crystal; symmetry; case; method; result
Fe4CoNi15; No. 123; under uniaxial strain of -3% in the [110] direction, other dimensions fixed; PBEsol; "DOS within ~0.4 eV of E_F 0.974 states/eV per atom; spin polarization P close to the Fermi level -63.01 %; largest single-site spin moment (m_max) 2.826 μ_B; total energy per atom referenced to zero strain 12.99 meV atom⁻¹; uniaxial stress (tension positive) -14.04 GPa"
HfMo2Si3C6; P3m1; -; PBEsol; DOS within ~0.4 eV of E_F 0.309 states/eV per atom
Co6NiTa2V2; P3m1; -1.5% biaxial strain in the (0001) plane; HSE06; DOS within ~0.4 eV of E_F 0.387 states/eV per atom
CaMg2Hf9C3; No. 164; -; PBEsol; DOS within ~0.4 eV of E_F 0.681 states/eV per atom
spinel MgTi2O4; -; (111) biaxial strain, ε = -2.4%; PBEsol; "DOS within ~0.4 eV of E_F 0.567 states/eV per atom; total energy per atom referenced to zero strain 10.95 meV atom⁻¹; mean in-plane stress σ_∥ (positive = tensile) -6.657 GPa"
TiNb3Se8; P-3m1; -; HSE06+D3(BJ); DOS within ~0.4 eV of E_F 0.376 states/eV per atom
Nb10Pb7; No. 162; (0001) biaxial strain, ε = -0.8%; HSE06; "DOS within ~0.4 eV of E_F 0.479 states/eV per atom; total energy per atom referenced to zero strain 1.870 meV atom⁻¹; mean in-plane stress σ_∥ (positive = tensile) -1.783 GPa"
TaAlSi; No. 11; (010) biaxial strain, ε = +1.5%; BEEF-vdW; DOS within ~0.4 eV of E_F 0.379 states/eV per atom
NbV2W9; No. 71; -; HSE06; DOS within ~0.4 eV of E_F 0.348 states/eV per atom
titanium(III) oxyfluoride; No. 92; -; LDA; "DOS within ~0.4 eV of E_F 0.663 states/eV per atom; spin polarization P close to the Fermi level 57.00 %; largest single-site spin moment (m_max) 0.972 μ_B"
MnFeCo3Ni3; No. 66; -; r2SCAN; "DOS within ~0.4 eV of E_F 0.658 states/eV per atom; spin polarization P close to the Fermi level -55.41 %; largest single-site spin moment (m_max) 3.529 μ_B"
Ag2CdSnSSe3; No. 38; -; PBEsol; DOS within ~0.4 eV of E_F 0.308 states/eV per atom